First-principles data

## IrAl3 [P63/mmc], Hg_Al (3-fold site), 16.7% Hg doping
LDA results
mean density of states in a window of roughly ±0.4 eV centred on E_F: 0.224 states/eV per atom

## MnNi2Al4 [R-3m], Ag_Ni, 1 of 8 replaced
HSE06 results
remark: doubtful: the cells may be in different spin or electronic states, so their differences needn't come from the stated change
mean density of states in a window of roughly ±0.4 eV centred on E_F: 0.215 states/eV per atom
spin polarization near the Fermi level: 10.65 %
total magnetic moment per cell: 10.76 Bohr magnetons

## NbVN2 [P-6m2]
mBEEF results
mean density of states in a window of roughly ±0.4 eV centred on E_F: 0.321 states/eV per atom

## Ir8Si3Ge [Pm]
r²SCAN+SOC results
mean density of states in a window of roughly ±0.4 eV centred on E_F: 0.476 states/eV per atom

## Si11C3 [Cm], Sn substituting for Si (site 7 of 11), 1 in 33
HSE06 results
mean density of states in a window of roughly ±0.4 eV centred on E_F: 0.096 states/eV per atom

## Pt2B [Fddd], neutral Pt vacancy, 24-atom cell
PBEsol results
mean density of states in a window of roughly ±0.4 eV centred on E_F: 0.295 states/eV per atom

## GaBAsSb [Pmm2], neutral Vac_As, 32-atom simulation cell
GAM results
remark: doubtful: a label or description may not fit the structure that was computed
mean density of states in a window of roughly ±0.4 eV centred on E_F: 0.128 states/eV per atom

## PtSeTe [P3m1]
r²SCAN+SOC results
mean density of states in a window of roughly ±0.4 eV centred on E_F: 0.344 states/eV per atom